DFT results

Formula; Space group; Case; Functional; Remark; Result
2H-molybdenum(IV) telluride; P63/mmc; substitutional Mn on the Mo site (Mn(Mo)); HSE06 hybrid DFT; this charge state isn't settled; "Mn–Te nearest-neighbour bond length for charge 0 2.68 Å; manganese displacement from the lattice site in the 0 charge state 0.10 Å; Mn–Te nearest-neighbour bond length for charge -1 2.67 Å; manganese displacement from the lattice site in the -1 charge state 0.17 Å; Mn–Te nearest-neighbour bond length for charge -3 2.66 Å; manganese displacement from the lattice site in the -3 charge state 0.03 Å"
Mg atom occupying an Zr site in amorphous Zr41Si11N48; -; averaged over sites; r2SCAN meta-GGA; "not checked against measurements; a learned potential made the glass"; E_sub (vs. bulk Mg and bulk Zr) 1.43 eV
a-InZnO (In:Zn = 1:2); -; "O atom (bonded to 2 In and 2 Zn; 2.72 Å from the defect) at two interstitial H from a split H2 (charge 0; as one H on metal and a hydroxyl; the metals nearest to either H are Zn at 1.6 Å, Zn at 2.4 Å, Zn at 2.4 Å, Zn at 2.5 Å and In at 2.6 Å)"; LAK on r²SCAN geometries; "such values missed their lab check; a learned potential made the glass"; oxygen-17 quadrupolar coupling C_Q 2.59 MHz
amorphous Al2O3 layer between (001)-oriented TaN electrodes with an additional 4.8 oxygen atoms per square nanometre; -; "O atom (bonded to 1 Ta at 1.86 Å and 1 Al at 1.91 Å with an angle of 109°; bonded to the added Ta; 4.1 Å into the amorphous Al2O3 from the electrode's outer plane) at Ta on Al's site (2.4 Å into the amorphous Al2O3 from the electrode's outer plane) in a stack"; r²SCAN ΔSCF; "atoms' shifts narrowly missed their lab check; one small model of the interface; the stack has a lower, rebuilt form"; ΔE_B(O 1s) relative to the same atom in the defect-free system -0.21 eV
Zn7MgSe8; F-43m; substitutional Si on the Se site (Si(Se)), ordered alloy, 16e, Zn×4 at 2.47 Å on average; HSE06 hybrid DFT; -; photoluminescence linewidth at 300 K for recombination of a conduction-band electron with the defect in charge state 0 0.37 eV
otherwise Cl-covered Si(001)-2×1; -; "band of the bend of SiH bonded to two Cl and Si (the lower in wavenumber of 2 such; one mode per cell) at the reacting site after the step SiHCl3(g) → SiHCl2* + Cl* (at the two atoms of one dimer (bare Si and bare Si)), 2.4 nm² cell"; r²SCAN+rVV10; "not checked against measurements; the product may have lower forms"; out-of-plane IR intensity per cell 52 km/mol
bare Co(0001); -; "band of the symmetric Co-Cl stretch of Cl bonded to three Co (mixed with the motion of the slab's own bonds; one mode per cell) at the reacting site after the step MoOCl4 → MoOCl3* + Cl*, 0.8 nm² cell"; GGA-PBEsol; "such values missed their lab check in r2SCAN+rVV10; the product may have lower forms"; harmonic wavenumber 316 cm-1
S-substitutional Si in freestanding ML GaS; -; -; r²SCAN+rVV10; such values missed their lab check; "(2+/+) charge transition level above the VBM -0.69 eV; (2+/+) charge transition level below the CBM 3.49 eV; CTL (+2/+1) w.r.t. vacuum -7.18 eV; (+/0) charge transition level above the VBM 0.04 eV; (+/0) charge transition level below the CBM 2.77 eV; CTL (+1/0) w.r.t. vacuum -6.46 eV"